Simulation summary

| compound | system | theory | remark | Gibbs energy barrier at 80 °C (largest rise from the reactants or any minimum reached first) [kJ/mol] | log10 of the Eyring rate per bond in s⁻¹ (80 °C, in pure water) | Gibbs energy barrier at 160 °C (largest rise from the reactants or any minimum reached first) [kJ/mol] | log10 of the Eyring rate per bond in s⁻¹ (160 °C, in pure water) |
|---|---|---|---|---|---|---|---|
| aqueous hydrolysis of the silicon–nitrogen bond by H2O in silicon nitride modeled as the Si(NH2)2F-NH2 cluster | 3 further explicit waters, in pure water, associative path | ωB97M-V/SMD//B3LYP-D4 | this method missed its lab check; the change with temperature is unreliable; ωB97M-V's Si-N barriers are far below those from measured etch rates | 78.8 | 1.2 | 95.7 | 1.4 |